At the B3LYP-D4/C-PCM level, the third transition state in the aqueous cleavage of the Si-O bond of SiF3-OH by acid hydrolysis with H3O⁺ (3 further explicit waters, etchant at 1 mol/L, associative path; at this point: Si-O breaks) shows a Si-O bond distance (bond to the leaving group) of 2.239 Å and a magnitude of the imaginary frequency ν‡ of 78 1/cm.
At the scalar-relativistic PBE0 level, a neutral K atom interacting with a neutral Zr atom in vacuum (lowest-energy state found, separate α and β spatial orbitals) (remark: unlike r2SCAN's) shows a net number of unpaired spins at a separation of 0.25 Å of 3 and a net number of unpaired spins at a separation of 1.2 Å of 3.
According to optB88-vdW//rev-vdW-DF2, Cl adatom layer on NiAl(110) terminated by both Al and Ni atoms (surface cell area 0.94 nm²) (remark: not checked against measurements) has a mean energy of formation per adsorbate from Cl2(g) at 1.1 per nm² of -1.92 eV, a mean energy of formation per adsorbate from Cl2(g) at 6.4 per nm² of -2.03 eV, a mean energy of formation per adsorbate from Cl2(g) at 8.5 per nm² of -2.05 eV, a mean energy of formation per adsorbate from Cl2(g) at 9.6 per nm² of -1.94 eV, a mean energy of formation per adsorbate from Cl2(g) at 10.7 per nm² of -1.78 eV and a mean energy of formation per adsorbate from Cl2(g) at 12.8 per nm² of -1.40 eV.
At the ωB97M-V/SMD//B3LYP-D4 level, cleavage of the Si–C bond in SiF3-CH3, a molecular model of low-k organosilicate glass, by the HF2⁻ ion in water (1 further explicit water, etchant at 1 mol/L, associative path) (remark: this method missed its lab check; with so few waters the separated reactants lie too high, so the etchant seems too reactive) shows an E_elec(RC) rel. to isolated reactants of -16.8 kJ/mol, an electronic energy ΔE of transition state 1 (hydrogen transfer and Si–F bond formation) referenced to the free reactants of -17.9 kJ/mol, an electronic energy of the intermediate adduct with respect to the isolated reactants of -52.7 kJ/mol, an electronic energy of the second transition state relative to the separated reactants (Si-F forms, Si-C breaks and 2 H transfers) of 58.8 kJ/mol and an electronic energy ΔE of the product complex referenced to the free reactants of -168.9 kJ/mol.
According to BEEF-vdW on rev-vdW-DF2 geometries, an ordered monolayer of the aminosilane C15H35NOSi (O-H* + R-SiMe2(NMe2) → O-SiMe2R* + HNMe2, R = 11-hydroxyundecyl) on α-quartz SiO2(0001) surface with a geminal silanol density of 9.7 nm⁻² (coverage 3.25 molecules nm⁻², 2 per surface cell) (remark: this kind of calculation missed its lab check; such changes were mostly too negative) has a work function shift relative to the uncoated surface, from the vacuum potential step in the absence of band bending of -0.92 eV.
At the optB88-vdW//rev-vdW-DF2 level, CFCCHC(CF2)O* on Al-terminated θ-CuAl2(001) (remark: the same calculation in rev-vdW-DF2 missed its lab check) shows a formation energy referenced to gas-phase H2O, CH4, HF and H2 of 6.75 eV.
According to HSE06 hybrid DFT, H_i in a-In-Ga-Zn-O (In:Ga:Zn = 5:1:3) (remark: a learned potential made the glass; not checked against measurements; some of its traps are shallow in r2SCAN, and may ionise in a larger cell) has a standard deviation among sites of the energy of the hydroxyl form with two neighbouring trapped electrons minus that of the hydride form in the -1 charge state of 0.32 eV.
At the r2SCAN with HSE06 band edges level, a Ni_i center in YAl3N4 in Cm, monoclinic (ordered alloy) (remark: a lower state may be missing; less sure for a partly filled d or f shell; the host's gap may be too narrow) shows a double donor level (+2/+1) above Ev of 1.10 eV, a double donor level (+2/+1) below Ec of 2.61 eV, a donor level (+1/0) above Ev of 1.90 eV and a donor level (+1/0) below Ec of 1.81 eV.